First-principles data

With r²SCAN+rVV10, we obtain for Ga<sub>4</sub>Hf<sub>4</sub>N<sub>4</sub>S<sub>3</sub> in P-3m1, trigonal a formation energy of -1.4 eV per atom.

With r²SCAN, we obtain for RbWSbO<sub>6</sub> in P4<sub>1</sub>22, tetragonal a formation energy of -2.1 eV per atom.

Calculations on YBC in Cmcm, orthorhombic with r²SCAN yield a formation energy of -0.6 eV per atom.

Calculations on Na<sub>2</sub>MgNbS<sub>2</sub>F<sub>3</sub> in P-6m2, hexagonal with r²SCAN yield a formation energy of -2.5 eV per atom.

With r²SCAN+U, we obtain for CuMgV2O7 in P2/c a formation energy of -2.2 eV per atom.

Calculations on TiWSi<sub>4</sub> in P6<sub>4</sub>22, hexagonal with r²SCAN yield a formation energy of -0.4 eV per atom.

With r²SCAN, we obtain for ZrTa2C3 in Immm a formation energy of -0.8 eV per atom.

With r²SCAN, we obtain for defect chalcopyrite cobalt thiogallate a formation energy of -0.7 eV per atom.

With HSE, we obtain for FeB<sub>2</sub>O<sub>4</sub> in I-4, tetragonal a formation energy of -2.2 eV per atom.

Calculations on ordered In<sub>0.25</sub>Al<sub>0.75</sub>N in Pmn2<sub>1</sub>, orthorhombic with HSE yield a formation energy of -1.1 eV per atom.

Calculations on NbBi<sub>2</sub> in I4/mcm, tetragonal with r²SCAN+rVV10 yield a formation energy of 0.0 eV per atom.

With r²SCAN, we obtain for KLuO<sub>2</sub> in R-3m, rhombohedral a formation energy of -3.0 eV per atom.

With r²SCAN, we obtain for Be3B2 in R-3c a formation energy of 0.2 eV per atom.

Calculations on TiO2 in C2/m with r²SCAN yield a formation energy of -3.3 eV per atom. Experimentally, TiO2 (phase not stated) has a formation enthalpy of -3.264 eV/atom (298 K).

With r²SCAN+D4, we obtain for TiSb<sub>2</sub>S<sub>5</sub> in C2/m, monoclinic a formation energy of -0.7 eV per atom.

Calculations on Pa3Ge2 in P4/mbm with r²SCAN yield a formation energy of -0.5 eV per atom.